Calculated properties

Compound  Symmetry  System  Theory  Linear-response Néel temperature TN [K]
Br1 I1 Mn1  P222₁, #17  transition: Néel  r²SCAN linear response, Monte Carlo  132